At the the Bethe-Salpeter equation (on r2SCAN's bands) level, NaCdPO₄ (No. 62) (gap: G0W0) shows a lowest singlet exciton binding energy from the Bethe–Salpeter equation of 0.723 eV, an energy of the first non-dark singlet exciton relative to the lowest singlet of 503 meV and a singlet–triplet energy gap ΔEST of 91.6 meV. At the the Bethe-Salpeter equation (on r2SCAN's bands) level, Ba2SbF7 (P21/c) (gap: G0W0) shows a lowest singlet exciton binding energy from the Bethe–Salpeter equation of 1.407 eV, an energy separation from S1 to the first bright excitonic state of 0.000 meV, an energy of the first non-dark singlet exciton relative to the lowest singlet of 0.000 meV, a total oscillator strength of the lowest bright exciton of 0.58 per nm³, an oscillator strength of the first bright exciton along its strongest polarization direction of 1.7 per nm³ and a singlet–triplet energy gap ΔEST of 1223.6 meV. According to the Bethe-Salpeter equation (on r2SCAN's bands), O3-NaCoO₂ (No. 166) has a lowest singlet exciton binding energy from the Bethe–Salpeter equation of 1.406 eV, an energy separation from S1 to the first bright excitonic state of 845 meV, an energy of the first non-dark singlet exciton relative to the lowest singlet of 845 meV, a total oscillator strength of the lowest bright exciton of 0.15 per nm³, an oscillator strength of the first bright exciton along its strongest polarization direction of 0.4 per nm³ and a singlet–triplet energy gap ΔEST of 668.1 meV. At the the Bethe-Salpeter equation (on r2SCAN's bands) level, BaV₂O₆ (No. 55) shows a lowest singlet exciton binding energy from the Bethe–Salpeter equation of 0.872 eV, an energy separation from S1 to the first bright excitonic state of 393 meV, an energy of the first non-dark singlet exciton relative to the lowest singlet of 71 meV, a total oscillator strength of the lowest bright exciton of 1.01 per nm³, an oscillator strength of the first bright exciton along its strongest polarization direction of 3.0 per nm³ and a singlet–triplet energy gap ΔEST of 46.9 meV. According to the Bethe-Salpeter equation (on r2SCAN's bands), pyrochlore-type Sc₂Si₂O₇ (gap: G0W0) has a lowest singlet exciton binding energy from the Bethe–Salpeter equation of 0.988 eV, an energy separation from S1 to the first bright excitonic state of 154 meV, an energy of the first non-dark singlet exciton relative to the lowest singlet of 154 meV, a total oscillator strength of the lowest bright exciton of 0.31 per nm³, an oscillator strength of the first bright exciton along its strongest polarization direction of 0.3 per nm³ and a singlet–triplet energy gap ΔEST of 23.7 meV. According to the Bethe-Salpeter equation (on r2SCAN's bands), Ba₅PdHf₄O₁₄ (No. 83) has a lowest singlet exciton binding energy from the Bethe–Salpeter equation of 2.025 eV and a singlet–triplet energy gap ΔEST of 446.6 meV. At the the Bethe-Salpeter equation (on r2SCAN's bands) level, ZrTi3O8 (I-42d) (gap: G0W0) shows a lowest singlet exciton binding energy from the Bethe–Salpeter equation of 0.505 eV, an energy separation from S1 to the first bright excitonic state of 367 meV, a total oscillator strength of the lowest bright exciton of 2.52 per nm³, an oscillator strength of the first bright exciton along its strongest polarization direction of 3.8 per nm³ and a singlet–triplet energy gap ΔEST of 22.6 meV. According to the Bethe-Salpeter equation (on r2SCAN's bands), Sr₂RuC₁₈H₁₈Br₆ (No. 2) has a lowest singlet exciton binding energy from the Bethe–Salpeter equation of 1.987 eV, a singlet–triplet energy gap ΔEST of 473.1 meV and an energy of the first non-dark singlet exciton relative to the lowest singlet of 1701 meV. At the the Bethe-Salpeter equation (on r2SCAN's bands) level, Ca₅IBr₄F₅ (No. 85) shows a lowest singlet exciton binding energy from the Bethe–Salpeter equation of 0.921 eV, an energy of the first non-dark singlet exciton relative to the lowest singlet of 64 meV and a singlet–triplet energy gap ΔEST of 226.5 meV. At the the Bethe-Salpeter equation (on r2SCAN's bands) level, BaCuAuO₄ (No. 12) shows a lowest singlet exciton binding energy from the Bethe–Salpeter equation of 1.544 eV, an energy separation from S1 to the first bright excitonic state of 1075 meV, an energy of the first non-dark singlet exciton relative to the lowest singlet of 612 meV, a total oscillator strength of the lowest bright exciton of 0.32 per nm³, an oscillator strength of the first bright exciton along its strongest polarization direction of 1.0 per nm³ and a singlet–triplet energy gap ΔEST of 572.4 meV. At the the Bethe-Salpeter equation (on r2SCAN's bands) level, BONH₂ (No. 19) shows a lowest singlet exciton binding energy from the Bethe–Salpeter equation of 1.360 eV, a singlet–triplet energy gap ΔEST of 248.6 meV, an oscillator strength of the first bright exciton along its strongest polarization direction of 17.2 per nm³, a total oscillator strength of the lowest bright exciton of 5.72 per nm³, an energy of the first non-dark singlet exciton relative to the lowest singlet of 1 meV and an energy separation from S1 to the first bright excitonic state of 1 meV. According to the Bethe-Salpeter equation (on r2SCAN's bands), calcite-type ScBO3 (R-3c) (gap: G0W0) has a lowest singlet exciton binding energy from the Bethe–Salpeter equation of 1.048 eV, an energy separation from S1 to the first bright excitonic state of 0.000 meV, an energy of the first non-dark singlet exciton relative to the lowest singlet of 0.000 meV, a total oscillator strength of the lowest bright exciton of 0.62 per nm³, an oscillator strength of the first bright exciton along its strongest polarization direction of 1.8 per nm³ and a singlet–triplet energy gap ΔEST of 57.7 meV.